Computed values

rSCAN run on corundum-type gallium oxide(0001) slab, 6.7 Å thick finished: electron affinity χ = 3.86 eV [measured: Ga2O3 (C2/m): electron affinity = 4 eV (approximate)]
DFT-PBEsol run on copper metavanadate(100) slab (P-1), 13.8 Å thick finished: electron affinity χ = 6.26 eV
DFT-PBE run on GaCuAsBr(11-20) slab (R3m), 8.1 Å thick finished: electron affinity χ = 3.83 eV
DFT-PBE run on HgCdSSe(11-20) slab (R3m), 6.5 Å thick finished: electron affinity χ = 4.46 eV
DFT-PBE run on cadmium stannate, (010) slab, ≈10-Å-thick layer finished: electron affinity χ = 5.23 eV
HSE06@PBE run on zinc blende Si0.5Ge0.5(110) slab, 9.8 Å thick hydrogen-passivated film finished: electron affinity χ = 3.16 eV
DFT-PBEsol run on Zn3Be3S4Se2(010) slab (Cm), 5.6 Å thick finished: electron affinity χ = 3.66 eV
DFT-PBE run on BiSb3S2Te4(010) slab (Cm), 4.2 Å thick finished: electron affinity χ = 3.21 eV
DFT-PBE run on scandium niobate(100) slab (Pmn21), 10.2 Å thick finished: electron affinity χ = 4.31 eV
DFT-PBEsol run on ordered Mg0.5Zn0.5O(11-20) slab (P3m1), 8.2 Å thick finished: electron affinity χ = 3.62 eV
DFT (LDA) run on AlGa2As3(010) slab (Imm2), 6.1 Å thick finished: electron affinity χ = 5.14 eV
DFT-HSE06 run on Ga2SeS, neutral S vacancy in a sheet, 32-atom cell (remark: doubtful) finished: electron affinity χ = 4.38 eV
DFT-PBE run on In6P5As(010) slab (Cm), 6.3 Å thick finished: electron affinity χ = 4.69 eV
DFT-PBE run on Sb2S3, sheet finished: electron affinity χ = 4.27 eV
LAK run on bronze-phase titanium dioxide(100) slab, 11.7 Å thick finished: electron affinity χ = 4.60 eV [measured: TiO2 (phase not stated): electron affinity = 3.9 eV]
HSE06@PBE run on In2SeS (Pmn21), (100) surface, 6.0 Å film finished: electron affinity χ = 4.63 eV
DFT-r2SCAN run on copper(I) iodide (P3m1), 2D form, 2-layer finished: electron affinity χ = 2.64 eV [measured: CuI (F-43m): electron affinity = 3 eV]
HSE06@PBE run on BiSbSeS2, 2D form finished: electron affinity χ = 5.00 eV
DFT-PBEsol run on HfY2SiO7(010) slab (Cm), 4.6 Å thick finished: electron affinity χ = 1.59 eV
DFT-PBEsol run on ordered Ge0.5Si0.5O2(110) slab (C2221), 15.0 Å thick finished: electron affinity χ = 4.33 eV
HSEsol run on Sn2Hf2Se3S5 (Cm), 2D form, layer number N = 1 (remark: doubtful) finished: electron affinity χ = 6.17 eV
DFT-HSE06 run on ordered Cd0.5Hg0.5Te(11-20) slab (R3m), 4.7 Å thick finished: electron affinity χ = 3.46 eV
DFT-PBEsol run on In2GaAs3 (P3m1), (11-20) surface, 8.4 Å film finished: electron affinity χ = 4.00 eV
DFT-HSE06 run on Sn2GeS2Se4, neutral S vacancy (next to 2 Ge and 1 Sn) in a sheet, 27-atom supercell (remark: doubtful) finished: electron affinity χ = 4.72 eV